Computed values

BaIn2Te2S2 (Cccm) was studied in r²SCAN+rVV10 and r²SCAN, where its frequency of the strongest IR mode equals 239 cm⁻¹, its intensity of the strongest infrared line equals 509 km/mol, its total intensity of the IR-active modes equals 1790 km/mol and its highest LO frequency of the IR-active modes equals 311 cm⁻¹.